First-principles data

ThSi2-type yttrium disilicide (+1.5% biaxial strain in the (110) plane) was studied in DFT-HSE06, where its min. optical phonon freq. at Γ (imag. as negative) equals 94.48 cm^-1. Within DFT-r2SCAN, HfIrSb (space group F-43m) (on the lattice of TiIrSb) is found to have a min. optical phonon freq. at Γ (imag. as negative) of 187.2 cm^-1.